Simulation summary

Mo₃Ta₄W₂ in I4/mmm, tetragonal | DFT (r2SCAN) | bulk modulus 254 GPa
CGa₄N₃Ti₈ in P3̄m1, trigonal | DFT (r2SCAN) | bulk modulus 166 GPa